Formula; Symmetry; Functional; ρ [g/cm³]; Cohesive energy of the solid [eV per atom]
CsKGeS2; P-1, no. 2; r2SCAN+rVV10; 3.08; 3.41